Calculated properties

According to HSE06, PbCl2-type barium chlorobromide [Pnma, no. 62] has a calculated Eg^dir of 5.61 eV.